| compound | symmetry | functional | density [g cm⁻³] | mean nearest-neighbour (NN) spacing [Å] | unit-cell parameter a [Å] | unit-cell parameter c [Å] | ⟨d⟩ from the S site to its 5 NNs [Å] |
|---|---|---|---|---|---|---|---|
| ordered Ta0.5Nb0.5S4 | P422 | PBE | 4.623 | 2.277 | 5.549 | 6.187 | 2.626 |